{"formula": "In3Ca5", "sg": "I4/mcm", "xc": "r2SCAN", "remark": "the magnetic order is undecided", "net magnetic moment μ [μ_B/atom]": 0.01}